DFT results

| compound | case | method | remark | log₁₀ of the net reaction rate per surface site (s⁻¹) at 150 °C, side reactions ignored | log₁₀ of the net reaction rate per surface site (s⁻¹) at 250 °C, side reactions ignored | log₁₀ of the net reaction rate per surface site (s⁻¹) at 350 °C, side reactions ignored |
|---|---|---|---|---|---|---|
| amorphous SiO₂ with 4.1 OH/nm² | reaction Ru(tmm)(CO)3 → Ru(tmm)(CO)2* + CO (Ru(tmm)(CO)3 = tricarbonyl(trimethylenemethane)ruthenium) at a full inhibitor layer of (dimethylamino)trimethylsilane (bound by SiMe3(NMe2) + H* → SiC3H9* + C2H7N; 2.8 per nm²), surface cell area 1.45 nm², p = 10 Pa | transition-state theory on ωB97M-V//r2SCAN+rVV10 | not checked against measurements; from a constrained structure, not a true saddle; one patch of a glass that a learned potential made; the final products' energy is unknown; the slab has a lower form; with estimated vibrations | -29.6 | -24.3 | -20.7 |
| amorphous HfO2 with 6.7 OH per nm² | reaction O-H* + Hf(NMe2)4 → O-Hf(NMe2)3* + HNMe2 (Hf(NMe2)4 = tetrakis(dimethylamido)hafnium) at a full inhibitor layer of ethanol (bound by EtOH + OH* → C2H5O* + H2O; 5.9 per nm²), less one molecule per cell,, 1.19 nm² cell, gas at 10 Pa | transition-state theory on rev-vdW-DF2//r2SCAN+rVV10 | not checked against measurements; an unconfirmed saddle; one patch of a glass that a learned potential made; the separated products may be too high; with estimated vibrations | -11.8 | -10.6 | -10.0 |